DFT results

Crystal  System  Method  Remark  log10 of the fractional coverage of physisorbed or chemisorbed intact molecules in equilibrium with the gas at 250 °C, not counting reactions
amorphous HfO2 with 6.7 OH per nm²  tetrakis(dimethylamido)hafnium adsorbed on a full inhibitor layer of pivalic acid (bound by tBuCOOH + OH* → C5H9O2* + H2O; 3.3 per nm²), less one molecule per cell,, 1.19 nm² cell, gas at 10 Pa  transition-state theory on optB88-vdW//r²SCAN+rVV10  not checked against measurements; one patch of a glass that a learned potential made; with estimated vibrations  -3.0
bare W(110) surface  (diisopropylamino)silane adsorbed on a full inhibitor layer of (dimethylamino)trimethylsilane (bound by SiMe3(NMe2) → SiC5H14N* + ½ H2; 2.0 per nm²), less one molecule per cell,, 10 Pa gas pressure, 1.48 nm² cell  transition-state theory on r²SCAN+rVV10  not checked against measurements; with estimated vibrations  0.0
hydroxylated α-cristobalite SiO2(101) (4.9 single silanols/nm²)  MoCl5 adsorbed, 10 Pa gas pressure, 1.63 nm² cell  transition-state theory on optB88-vdW//r²SCAN+rVV10  not checked against measurements; includes a surface proton's move  -4.5
bare Cu(100)  HfCl4 adsorbed on a full inhibitor layer of aniline (bound by aniline → C6H6N* + ½ H2; 3.9 per nm²), less one molecule per cell,, 1.01 nm² cell, gas at 10 Pa  transition-state theory on rev-vdW-DF2//r²SCAN+rVV10  not checked against measurements; the inhibitors move aside, over an unknown barrier; with estimated vibrations  0.0